Simulation summary

- NbSi2 (niobium disilicide) (P6222), Ta hopping between interstitial positions: r²SCAN (remark: not checked against measurements) diffusion barrier along [001] 1.00 eV, migration barrier in all three dimensions 1.29 eV, solution energy at the highest saddle point, relative to bulk Ta 5.62 eV, relative energy of the true interstitial configuration, referenced to the most stable configuration with the atom on a host site 0.10 eV, direct interstitial hopping barrier (no intermediate substitutional configuration) 0.89 eV
- Ta4N3 (I4/mmm), N-site Os (Os_N), vacancy-ordered rock-salt structure, the lowest of the inequivalent sites: PBEsol on r2SCAN geometries (remark: not checked against measurements) Os impurity formation energy, referenced to bulk Os and N2 9.09 eV
- a-Ga2O3, O atom (bonded to 3 Ga; 2.76 Å from the defect) at an O vacancy holding two H (charge +2; as one H on metal and a hydroxyl; the missing O was bonded to 3 Ga; nearest metals Ga at 1.9 Å, Ga at 2.3 Å, Ga at 2.5 Å, Ga at 2.7 Å and Ga at 2.9 Å): HSE06 on r2SCAN geometries (remark: such values missed their lab check; a learned potential made the glass) electric quadrupole coupling constant C_Q of the O-17 nucleus 4.87 MHz
- strained H:Si(001)-2×1 (ε_∥ = −3.0%), neutral Bi atom on Si's site, 2.22 nm² cell: r2SCAN+rVV10 (remark: this method missed its lab check; a state is metallic, and so sensitive to the k-mesh; the dopant has lost some of that site's bonds) segregation energy from the ninth atomic layer to the top atomic layer (negative if favourable) -0.33 eV
- ZB gallium arsenide, O–B complex (O_As–B_Ga), charge 0, spin 1/2, about C3v symmetry, nucleus: Ga with 4 As at 2.45 to 2.46 Å, 6.51 Å from the atom with the most spin, mean of 3 alike: r2SCAN on HSE06 geometries (remark: this charge is never the stable one; the isotropic part lacks core polarization; in a test radical the isotropic part was over 25% off the all-electron value) ⁶⁹Ga isotropic hyperfine coupling 24.4 MHz, ⁶⁹Ga anisotropic hyperfine parameter b (A∥ = a + 2b) 0.58 MHz
- ordered Ga0.75Al0.25P (P-43m), Ga-site vanadium, an ordered alloy: DD-RSH-CAM (remark: this method missed its lab check) highest thermodynamically stable charge state 0.00 e, lowest value of q among the stable charge states -1 e
- clean Mo(110) surface, Cl atom (bonded to W) of intact adsorbed WOCl4, coverage 0.89 per nm²: RPBE ΔSCF on r2SCAN+rVV10 geometries (remark: its lab check passed, but had no case like this; partly dissociated, with a bond stretched by over 18%; at best metastable, as a reacted form is lower; a charge-transfer final state, so the main line may lie higher) Cl 2p3/2 binding energy (referenced to the Fermi level, calibrated to one measured line) 197.83 eV
- Al_Ge in free-standing puckered monolayer GeSe: dielectric-dependent range-separated hybrid r2SCAN (remark: such values missed their lab check) ε(+/0) − E_v 0.93 eV, E_c − ε(+/0) 1.73 eV, vacuum-referenced (+1/0) charge transition level -4.58 eV, ε(0/−) − E_v 1.59 eV, E_c − ε(0/−) 1.06 eV, vacuum-referenced (0/-1) charge transition level -3.92 eV
- interface model of monoclinic HfO2(001) on a-SiO2, O vacancy (charge 0; 5.9 Å into the monoclinic HfO2 from the interface; nearest its centre are Hf at 2.0 Å, Hf at 2.0 Å and Hf at 2.1 Å) in a stack: PBEsol on HSE06 geometries (remark: atoms' shifts narrowly missed their lab check; one small model of the interface) defect-induced initial-state ΔE_B(Hf 4f) for one atom at a distance of 3.7 Å from the defect center 0.03 eV
- the reaction Pt(CH2CHCH2)2* → Pt(CH2CHCH2)(CH2CHCH)* + H* on Si-terminated PtSi(011) (axes b < a < c) precovered with 3.8 CH2CHCH2 per nm², 1.58 nm² cell: rev-vdW-DF2 (remark: this method missed its lab check on clean surfaces' barriers; the layer rearranges into a higher form than its reference, and a lower one may exist; any barrier to entering the layer is left out) transition-state energy referenced to the vapour-phase reactant -0.64 eV
- a shorted capacitor of polar (Pca21) Hf0.5Zr0.5O2 (001) between W(110) electrodes, 8 cation planes thick, ordered alloy, bcc W strained to fit the film, abrupt single-domain model, polarization counted from cubic fluorite, polarized from bottom to top, with one added H atom in the top electrode, one per 79 Å², neutral cell, planes counted from the interface that the polarization points away from: r2SCAN+rVV10 (remark: not checked against measurements) plane-resolved DOS at E = E_F in cation plane no. 1 0.097 per eV per cation, plane-resolved DOS at E = E_F in cation plane no. 2 0.0051 per eV per cation, plane-resolved DOS at E = E_F in cation plane no. 3 0.00027 per eV per cation, plane-resolved DOS at E = E_F in cation plane no. 4 2.1e-05 per eV per cation, plane-resolved DOS at E = E_F in cation plane no. 5 4.7e-05 per eV per cation, plane-resolved DOS at E = E_F in cation plane no. 6 0.00055 per eV per cation
- GeSe2 (amorphous), one triplet O2 molecule: transition-state theory on PBE0-D3(BJ) on r2SCAN+rVV10 geometries (remark: not checked against measurements; a learned potential made the glass; the search can miss sites where the gas takes an electron or reacts; uncertain by an order of magnitude or more; a real film may be far more permeable; in some cells the top is approximate, as no saddle converged) median log10 gas permeability over 5 cells (mol·m⁻¹·s⁻¹·Pa⁻¹, dilute limit, 25 °C) -24.0, median log10 gas permeability over 5 cells (mol·m⁻¹·s⁻¹·Pa⁻¹, dilute limit, 200 °C) -20.5, median log10 gas permeability over 5 cells (mol·m⁻¹·s⁻¹·Pa⁻¹, dilute limit, 400 °C) -18.7
- metathesis reaction SiH2I2 + SiF4 → SiHFI2 + SiHF3 in the gas phase: PBE0-D3(BJ)//ωB97X-D3(BJ) (remark: not checked against measurements) ΔH_r(T = 298 K) 13.4 kJ/mol
- O vacancy near the amorphous La2O3/amorphous HfO2 interface, 0.5 Å into the amorphous HfO2 from interface 1, total charge 0, reaction: the O vacancy + H2 → 2 H on its cations: HSE06 (remark: one path at one site in one model; may include a change elsewhere in the stack; a lower spin state wasn't relaxed; not checked against measurements) activation energy of the reverse reaction 3.52 eV
- antipolar orthorhombic (Pbca) HfO2 with Ba on 6.25% of the cation sites and compensating vacancies on 3.12% of the O sites, clamped to the polar phase's (111) plane at 0% biaxial strain, in its own lowest orientation, one quasi-random Hf30Ba2O62 cell: r2SCAN+rVV10 cell volume normalized per cation site 33.67 Å3, average in-plane stress (positive = tensile, negative = compressive) 1.0 GPa
- Ru (P63/mmc), ordered alloy with Li on 1 of 16 Ru sites, neutral Ru15Li cell of symmetry P-6m2, in tension along [0001], other stresses relaxed: r²SCAN (remark: run without spin, though a magnetic state lies lower at the highest stress) interatomic distance for the most elongated Ru–Ru neighbor pair under 12.5% tensile strain 3.039 Å, interatomic distance for the most elongated Ru–Ru neighbor pair under 15% tensile strain 3.126 Å, interatomic distance for the most elongated Ru–Ru neighbor pair under 17.5% tensile strain 3.207 Å, interatomic distance for the most elongated Ru–Ru neighbor pair under 20% tensile strain 3.285 Å
- TiN (titanium nitride) (Fm-3m), vacancy-mediated Cd diffusion, on Ti's site, paired with a vacancy of Ti: r²SCAN Bader charge of Cd in the lowest-energy configuration 1.11 e, μ(Cd) in the lowest-energy state 0 μ_B, relaxation volume Ω_rel of the lowest-energy state 3.9 Å3, shortest Cd-N distance in the lowest-energy state 2.24 Å
- Ga on As's site near the interface of Al2O3 on In0.5Ga0.5As(110), 9.1 Å into the In0.5Ga0.5As from interface 2, the lower (110) face of In0.5Ga0.5As against Al2O3, at a site bonded to 2 Ga + 2 In: r²SCAN (remark: one site in one model; shallow levels aren't counted) stable charge state at the VBM of In0.5Ga0.5As 0.00 e, stable defect charge state at E_F = E_C of In0.5Ga0.5As -1 e
- the reaction Rh(cyclo[CCHCHCHCH])(CO)2* → Rh(CO)2* + cyclo[CCHCHCHCH]* on Rh(100): harmonic transition-state theory on RPBE//rev-vdW-DF2 log10 of the site-normalized backward rate constant in s⁻¹ at unit coverages, 300 °C 10.7
- bilayer of α-In2Se3-type Ga2Te3 (fourfold side down) on α-In2Se3-type Ga2Te3 (fourfold side up) in AcBbA CbBaC stacking, sites lettered from the bottom, anions in capitals: rev-vdW-DF2 (remark: not checked against measurements; rough, as the gap is nearly or fully closed; a layer's own planes slip at some shifts, so it may keep its form only by symmetry) rigid-layer shear (C) mode frequency 12.6 cm^-1, rigid-layer breathing mode frequency 18.4 cm^-1
- HfB2 (P6/mmm), Nb migration by the interstitial mechanism: r²SCAN QTAIM (Bader) net atomic charge of Nb at the saddle point 0.40 e, Nb magnetic moment at the saddle point 0 μ_B, V_rel (saddle point) 29.0 Å3, minimum Nb-B distance at the transition state 1.99 Å, minimum Nb-Hf distance at the transition state 2.07 Å
- Co2Si (dicobalt silicide) (Pnma), randomly distributed Si vacancies, 6.2 per 100 lattice sites, or 19% of the Si sites, begun with parallel moments: PBEsol (remark: not fully relaxed) rms displacement u_rms of atoms from their lattice sites 0.17 Å, largest principal strain against the equal-volume perfect lattice in any cell, good to 2 points 2.0 %
- amorphous Al2O3 with OH (rearranged, 0.9 HCl adsorbed per nm²), reaction HCl(g) → HCl(surface, split or whole), 1.11 nm² cell: HSE06//r2SCAN+rVV10 (remark: not checked against measurements; a rebuilt layer, which a real surface needn't reach; one patch of a glass that a learned potential made) average ΔE of reaction over the coverage range from zero to the present coverage -1.54 eV
- a shorted capacitor of tetragonal (P4mm) BaTiO3 (001) between V(001) electrodes, 17 cation planes thick, ending in BaO, bcc V strained to fit the film, started as one domain, polarity named as it started: PBEsol with a finer k-mesh on r2SCAN+rVV10 geometries (remark: the same calculation in HSE06 missed its lab check; the electrode is strained by up to 5.9%; the film split into two opposed domains, so its polarization and field are only means; carriers spilled into the film in r2SCAN+rVV10, so barriers and fields reflect a pinned band edge, not the interface; rough, as the potential in the film isn't linear) Φ_n (P pointing away from the interface) -0.43 eV, Φ_n (P pointing toward the interface) -0.47 eV, hole SBH at the interface on the tail side of the polarization vector 2.19 eV, hole barrier Φ_h at the interface with positive bound polarization charge 2.22 eV